Simulation summary

When a Ga atom (bonded to 4 O; 3.37 Å from the defect) at interstitial H (charge +1; as a hydroxyl; nearest metals Zn at 2.4 Å, Zn at 2.4 Å, Zn at 2.6 Å, Ga at 2.7 Å and Zn at 2.7 Å) in amorphous gallium zinc oxide with an atomic Ga:Zn ratio of 1:1 is calculated with LAK on r2SCAN geometries (remark: such values missed their lab check; a learned potential made the glass; includes a lasting rearrangement of the glass), the C_Q (e²qQ/h) of ⁷¹Ga is -5.5 MHz.

We ran DFT (r2SCAN) on a Ga atom (neighbours O at 1.81, 1.83, 1.91 and 1.95 Å; nearest metal Zn at 2.96 Å; 3.86 Å from the defect) at interstitial H (charge +1; as a hydroxyl; nearest metals Ga at 2.3 Å, Ga at 2.4 Å, Zn at 2.5 Å, Zn at 2.9 Å and Ga at 3.1 Å) in In-Ga-Zn oxide (amorphous, 1:3:2 metal atomic ratio) (remark: such values missed their lab check; a learned potential made the glass; includes a lasting rearrangement of the glass; the sign means little, as η is near 1) and found that its C_Q (e²qQ/h) of ⁷¹Ga is -21.2 MHz and its EFG asymmetry parameter η is 0.95.